Simulation summary

Crystal & Symmetry & System & Functional & Remark & Substitution energy [eV] \\
\hline
Cs$_{2}$FI & P4/mbm, no. 127 & S substitutional on I (S$_{I}$), 1 in 8 & r²SCAN & - & 2.5 \\
SnGe6Si & P3m1 & P substituting for Si, 1 in 4 & SevenNet-l3i5 (machine-learned potential) & - & 0.1 \\
zinc-blende InAs & F-43m & Ga substituting for In, 1 in 16 & GGA-PBEsol & doubtful & -0.1 \\
AsGa & - & Si substitutional on As (Si$_{As}$), 1 in 16 & DFT-LDA & doubtful: it includes the strain energy of another functional's geometry & 1.2 \\